Computed values

Calculations on a surface N atom (bonded to H and 2 Si, and to Hf of the adsorbate; 0.7 Å below the adsorbate-free surface's top heavy atom) beside intact adsorbed Hf(NMe2)4 on amorphous Si3N4 surface bearing 4.3 F nm⁻² and 4.3 NH nm⁻² (coverage 0.86 × 10¹⁴ cm⁻²) with HSE06 ΔSCF on r2SCAN+rVV10 geometries (remark: its lab check passed, but had no case like this; one small patch, and a learned potential made the glass; the surface is metastable, as it has a lower form) yield a N 1s core-level binding energy (CLBE, from the surface's pre-adsorption vacuum level, aligned to one measured peak) of 403.16 eV and an EB(N 1s) − EB(substrate N 1s) of 0.25 eV.